Computed values

Ba2AgCo3F12 (C2/m) / HSE06 / calculated E_g 2.12 eV
FrCu2BrCl2 (P2_1/m) / HSE06 / calculated E_g 3.27 eV
K3LiPu2O6 (C2/m) / HSE06 / calculated E_g 2.96 eV
K2AgAuF6 (I4/mmm) / HSE06 / calculated E_g 0.96 eV
MgPd2Au2 (C2/m) / HSE06 / calculated E_g 0.00 eV
NaCaNpBr6 (P-31c) / r²SCAN+U / calculated E_g 2.83 eV
Ni2PdTe6 (P-31m) / HSE06 / calculated E_g 0.00 eV
TlBeGaCl4 (P2_1/m) / HSE06 / calculated E_g 3.92 eV